DFT results

| formula | space group | system | theory | result |
|---|---|---|---|---|
| Sc4AuGa3 | P4/mmm | - | PET-MAD-S 1.6 (machine-learned potential) | formation energy -0.68 eV per atom |
| tetragonal In5AlP6 | P-4m2 | - | PBEsol | K_0 70 GPa |
| monoclinic Ag2HgGeS2Te2 | C2 | uniaxial [010] strain of -4.5%, laterally clamped | LDA | calculated minimum direct band gap 0.326 eV |
| CaGa2S3Se | P1 | - | HSE06 | K_0 28 GPa |
| trigonal BaMg2N2 | P-3m1 | - | N12 | volume per atom 15.3 Å3/atom |
| NiAs-type AlAs | - | +1% uniaxial deformation along [0001] | LDA | density of electronic states g(E) within roughly 0.2 eV on either side of the Fermi level 0.215 states/eV per atom; Fermi velocity averaged over the Fermi surface 6.457 10⁵ m/s; E_strain 0.673 meV per atom; axial stress under uniaxial loading (tensile positive) 1.128 GPa |
| In3Al2AsSb4 | R3m | at 4.5 GPa | HSE06 | calculated energy band gap 0.56 eV |
| hexagonal BaCa | P63/mmc | - | HSE06 | density of electronic states g(E) within roughly 0.2 eV on either side of the Fermi level 1.044 states/eV per atom; Fermi velocity averaged over the Fermi surface 2.648 10⁵ m/s |
| hexagonal CaAgAs | P63mc | - | HSE06 | calculated minimum direct band gap 0.507 eV |
| tetragonal AgSnSeF | P4/nmm | - | r2SCAN | volume per atom 19.5 Å3/atom |
| monoclinic Ca2MgN2 | C2/m | +0.5% equibiaxial strain in (001) | PBEsol | volume per atom 17.1 Å3/atom |
| In3AlNP3 | Cm | +5.4% shear strain between [001] and [010] | MACE-MPA-0 (machine-learned potential) | E_strain 5.958 meV per atom; shear stress 1.687 GPa |